PBEsol predicts that CaAcTl<sub>2</sub> (Fm-3m) has a ξ<sub>clean</sub> of 221 nm, a λ × mean-squared phonon energy of 49 meV², a relative width of the superconducting gap distribution on the Fermi surface of 10 %, a London magnetic penetration depth of the defect-free crystal of 49 nm and a logarithmically averaged phonon energy ħω_log of 6.2 meV.
PBEsol predicts that rock salt scandium monoselenide has a ξ<sub>clean</sub> of 59 nm, a λ × mean-squared phonon energy of 211 meV², a relative width of the superconducting gap distribution on the Fermi surface of 66 %, a London magnetic penetration depth of the defect-free crystal of 45 nm and a logarithmically averaged phonon energy ħω_log of 12.2 meV.
PBEsol gives Li<sub>2</sub>PdPb (F-43m) a ξ<sub>clean</sub> of 1993 nm, a λ × mean-squared phonon energy of 143 meV², a London magnetic penetration depth of the defect-free crystal of 35 nm and a logarithmically averaged phonon energy ħω_log of 8.7 meV.
r2SCAN gives Ti<sub>2</sub>InH<sub>2</sub> (I4/mmm) a ξ<sub>clean</sub> of 3400 nm, a λ<sub>L</sub> (clean limit, r2SCAN) of 60 nm, a λ<sub>ep</sub>⟨(ħω)²⟩ with the r²SCAN functional of 465 meV² and a r2SCAN logarithmically averaged phonon energy ħω_log of 22.4 meV.
PBEsol predicts that La<sub>3</sub>Mg (Pm-3m) has a ξ<sub>clean</sub> of 36 nm, a λ × mean-squared phonon energy of 72 meV², a relative width of the superconducting gap distribution on the Fermi surface of 20 %, a London magnetic penetration depth of the defect-free crystal of 64 nm and a logarithmically averaged phonon energy ħω_log of 5.9 meV.
PBEsol predicts that PdBi<sub>2</sub> (I4/mmm) has a ξ<sub>clean</sub> of 231 nm, a λ × mean-squared phonon energy of 48 meV², a relative width of the superconducting gap distribution on the Fermi surface of 42 %, a London magnetic penetration depth of the defect-free crystal of 41 nm and a logarithmically averaged phonon energy ħω_log of 5.9 meV.
PBEsol predicts that ZrPtAl (P-62m) has a ξ<sub>clean</sub> of 114 nm, a λ × mean-squared phonon energy of 134 meV², a relative width of the superconducting gap distribution on the Fermi surface of 82 %, a London magnetic penetration depth of the defect-free crystal of 81 nm and a logarithmically averaged phonon energy ħω_log of 10.3 meV.
PBEsol gives Ti<sub>3</sub>NbPb<sub>2</sub>C<sub>2</sub> (P3m1) a ξ<sub>clean</sub> of 134 nm, a λ × mean-squared phonon energy of 599 meV², a relative width of the superconducting gap distribution on the Fermi surface of 127 %, a London magnetic penetration depth of the defect-free crystal of 58 nm and a logarithmically averaged phonon energy ħω_log of 20.8 meV.
PBEsol predicts that niobium(II) sulfide (P-6m2) has a ξ<sub>clean</sub> of 176 nm, a λ × mean-squared phonon energy of 468 meV², a relative width of the superconducting gap distribution on the Fermi surface of 76 %, a London magnetic penetration depth of the defect-free crystal of 39 nm and a logarithmically averaged phonon energy ħω_log of 24.4 meV.
PBEsol gives Zr<sub>4</sub>PtCu (I422) a ξ<sub>clean</sub> of 119 nm, a λ × mean-squared phonon energy of 125 meV², a relative width of the superconducting gap distribution on the Fermi surface of 42 %, a London magnetic penetration depth of the defect-free crystal of 78 nm and a logarithmically averaged phonon energy ħω_log of 12.2 meV.
PBEsol gives LaRhSiH (P4/nmm) a ξ<sub>clean</sub> of 1310 nm, a λ × mean-squared phonon energy of 703 meV², a London magnetic penetration depth of the defect-free crystal of 70 nm and a logarithmically averaged phonon energy ħω_log of 21.6 meV.
PBEsol predicts that Hf<sub>2</sub>PdH<sub>2</sub> (I4/mmm) has a ξ<sub>clean</sub> of 66 nm, a λ × mean-squared phonon energy of 1313 meV², a relative width of the superconducting gap distribution on the Fermi surface of 53 %, a London magnetic penetration depth of the defect-free crystal of 53 nm and a logarithmically averaged phonon energy ħω_log of 10.3 meV.
PBEsol gives BaTl<sub>3</sub> (P6<sub>3</sub>/mmc) a ξ<sub>clean</sub> of 223 nm, a λ × mean-squared phonon energy of 31 meV², a relative width of the superconducting gap distribution on the Fermi surface of 23 %, a London magnetic penetration depth of the defect-free crystal of 65 nm and a logarithmically averaged phonon energy ħω_log of 4.8 meV.
PBEsol predicts that CaPdBN (P4/nmm) has a ξ<sub>clean</sub> of 2464 nm, a λ × mean-squared phonon energy of 735 meV², a London magnetic penetration depth of the defect-free crystal of 97 nm and a logarithmically averaged phonon energy ħω_log of 34.2 meV.
PBEsol gives Nb3Bi (Pm-3n) a ξ<sub>clean</sub> of 937 nm, a λ × mean-squared phonon energy of 170 meV², a London magnetic penetration depth of the defect-free crystal of 101 nm and a logarithmically averaged phonon energy ħω_log of 18.2 meV.